First-principles data

We ran r2SCAN+rVV10 on NbTe₄(100) [P4/mcc, no. 124] (Te-terminated, with Te and Nb beneath) and found that its workfunction is 4.86 eV.
When CaWO4 [I41/a] is calculated with r²SCAN, the nearest-neighbour bond length d(W–O) is 1.79 Å and the nearest-neighbour bond length d(Ca–O) is 2.44 Å.
When H at an interstitial site in Cd₃TeS₂ [Fdd2, no. 43] is calculated with r2SCAN+rVV10 with HSE06 band edges, the (-/+) transition level above the valence band is 1.46 eV and the (-/+) transition level below the conduction band is 0.21 eV.
We ran HSE06 on a substitutional Al dopant paired with a substitutional Au dopant in c-Si (remark: shallow levels aren't counted) and found that its most positive stable net charge is 1 e and its lowest stable charge state is -2 e.
We ran r²SCAN on zircon-type VHoO₄(110) (terminated by 2 O, with HoV beneath) and found that its shift of the outer O atoms toward the vacuum, relative to the slab midplane is 0.04 Å.
When Tb incorporated on the Al sublattice in ordered AlSb₀.₁₂₅As₀.₈₇₅ [F4̄3m, no. 216] (Wyckoff 16e, fractional coordinates (0.62, 0.62, 0.62), defect formation energy minimized over allowed chemical potentials) is calculated with r2SCAN with HSE06 band edges, the defect formation energy E^f for a mid-gap Fermi level is 1.80 eV.
When a Se-site vacancy in ZnHgMg₂Se₄ [I4̄2m, no. 121] is calculated with DD-RSH-CAM (remark: further charges may be stable), the (0/2+) transition level above the valence band is 1.57 eV and the (0/2+) transition level below the conduction band is 1.19 eV.
When La on Zr's site in HfZrO4 [Cmmm] is calculated with r2SCAN with HSE06 band edges (remark: further charges may be stable), the PL FWHM (300 K, electron capture, initial charge 0) is 0.70 eV.